{"formula": "amorphous InGaZnO4 (cooled at 270 K/ps)", "case": "Zn atom (bonded to 5 O; 2.87 Å from the defect) at an O vacancy holding two H (charge 0; as two H on metals; the missing O was bonded to 2 Ga and 1 Zn; nearest metals Zn at 1.8 Å, Ga at 2.0 Å, Ga at 2.2 Å, In at 3.6 Å and Zn at 3.7 Å)", "xc": "LAK on r2SCAN geometries", "remark": "such values missed their lab check; a learned potential made the glass; includes a lasting rearrangement of the glass", "quadrupole coupling C_Q of ⁶⁷Zn [MHz]": 15.8}